1. Ni$_{4}$Pt$_{5}$ [C2/m]: r2SCAN+rVV10 magnetization M 0.62 Bohr magnetons per atom
2. AgMg$_{2}$GaTe$_{4}$ [I$\bar{4}$2m]: HSE06 computed smallest direct band-gap energy E$_{g}$,dir 2.15 eV, computed electronic band gap E$_{g}$ with SOC included 1.91 eV, ρ 4.73 g/cc, E$_{hull}$ (compound itself excluded from the hull) 10 meV per atom